First-principles data

At the r2SCAN level, orthorhombic FeSi2 shows a LTC in the direction of easiest heat flow at room temperature from the phonon Boltzmann equation at the r2SCAN level of 27.23 W/m-K and a relative increase in r²SCAN κ_lat at room temperature on removing phonon-isotope scattering of 3.4 %.
According to the Bethe-Salpeter equation (on r2SCAN's bands), LiInO2 in I41/amd has a BSE-calculated electron–hole binding energy of the lowest-lying spin-singlet exciton of 0.246 eV, a first bright exciton energy above S_1 of 0.000 meV, an offset above S_1 of the lowest singlet exciton that is not optically dark of 0.000 meV, a total oscillator strength per unit volume of the lowest-energy bright exciton of 0.81 per nm³, a polarization-maximized oscillator strength of the lowest bright excitonic transition of 2.4 per nm³ and an energy of the lowest singlet exciton relative to the lowest triplet of 32.5 meV.